MgLa3AlS7 [P63, #173] by optB88-vdW (remark: doubtful: it includes the strain energy of another functional's geometry) → enthalpy of formation -2.17 eV/atom
HfZn3Al2Ga [C2/m, #12] by r2SCAN meta-GGA → enthalpy of formation -0.17 eV/atom
Ba2SrMg [P4mm, #99] by MACE-MPA-0 (machine-learned potential) → enthalpy of formation -0.02 eV/atom
Ta5CN4 [P-6m2, #187] by HSE06 hybrid DFT → enthalpy of formation -1.10 eV/atom
Y2Pt [Pnma] by DFT (PBEsol) → enthalpy of formation -0.91 eV/atom
Mg3CdAsSe2I [P1, #1] by DFT (PBEsol) → enthalpy of formation -0.82 eV/atom
Sc6TaO12 [R-3, #148] by r2SCAN meta-GGA → enthalpy of formation -3.58 eV/atom
YScCS [R3m, #160] by DFT (PBEsol) → enthalpy of formation -1.37 eV/atom
IrRh3 [I4/mmm, #139] by rev-vdW-DF2 (remark: doubtful: it includes the strain energy of another functional's geometry) → enthalpy of formation 0.00 eV/atom
SrAgAl3Ga3 [P4mm, #99] by rMS-RPBEl → enthalpy of formation -0.24 eV/atom
Zr3TiVN5 [Imm2] by DFT (PBEsol) (remark: not the ground state) → enthalpy of formation -1.69 eV/atom
Cu4Sn [P4/nbm] by HSE06 hybrid DFT → enthalpy of formation 0.10 eV/atom
YNbSi [I4/mmm, #139] by r2SCAN meta-GGA → enthalpy of formation -0.67 eV/atom
W5Ag2 [C2/m] by SG4 (remark: doubtful: it includes the strain energy of another functional's geometry) → enthalpy of formation 0.33 eV/atom
Hf5W [Cmmm, #65] by PET-MAD-S 1.6 (machine-learned potential) → enthalpy of formation 0.09 eV/atom
Ti3W4 [Fmm2, #42] by HSE06 hybrid DFT (remark: doubtful: it includes the strain energy of another functional's geometry) → enthalpy of formation 0.05 eV/atom
BaSi2-type strontium digermanide by PET-OMAD-S (machine-learned potential) → enthalpy of formation -0.52 eV/atom
Zr3SnO8 [P-43m, #215] by MACE-MPA-0 (machine-learned potential) → enthalpy of formation -3.05 eV/atom
SrCu3 [R-3m, #166] by MACE-MPA-0 (machine-learned potential) → enthalpy of formation -0.08 eV/atom
1T-platinum(IV) selenide by PET-OMat-S (machine-learned potential) (remark: doubtful: it includes the strain energy of another functional's geometry) → enthalpy of formation -0.39 eV/atom
WCo5Al4 [P4/mmm, #123] by r2SCAN meta-GGA → enthalpy of formation -0.39 eV/atom
LaGaSbBi [C2221, #20] by DFT (PBEsol) → enthalpy of formation -0.67 eV/atom
SrNiCu2Ga4 [R-3m, #166] by HSE06 hybrid DFT (remark: doubtful: it includes the strain energy of another functional's geometry) → enthalpy of formation -0.31 eV/atom
KLi2F3 [I4/mmm, #139] by HSE06 hybrid DFT → enthalpy of formation -2.96 eV/atom
Zr8AlIn3 [Imm2] by DFT (PBEsol) → enthalpy of formation -0.32 eV/atom
Y8FeSb3Se4 [R-3m, #166] by SevenNet-l3i5 (machine-learned potential) → enthalpy of formation -1.28 eV/atom
Ga4Al4AsPSb6 [Cm] by MS1 (remark: doubtful: it includes the strain energy of another functional's geometry) → enthalpy of formation -0.19 eV/atom
V2Se [P4/nmm], sheet, 1 layer by r2SCAN+D3(BJ) → enthalpy of formation -0.44 eV/atom
Ba2PdO3 [Immm, #71] by MACE-MPA-0 (machine-learned potential) → enthalpy of formation -2.06 eV/atom
V3B2 [Cmcm, #63] by r2SCAN meta-GGA → enthalpy of formation -0.44 eV/atom [experiment: V3B2 (P4/mbm): formation enthalpy -303.76 kJ/mol (298 K)]
B2 YAl by MACE-MPA-0 (machine-learned potential) → enthalpy of formation -0.42 eV/atom
Ga8AsP3Sb4 [C2/m, #12] by r2SCAN meta-GGA → enthalpy of formation 0.01 eV/atom